Simulation summary

Calculations on tetragonal CuPN2 (I-42d) with r2SCAN+D3(BJ) yield a volume of 9.4 Å³/atom.